Calculated properties

2H-CuInO2 (P63/mmc), -1.2% biaxial strain in the (0001) plane / GW (G0W0 from PBE) / computed energy gap: 1.5 eV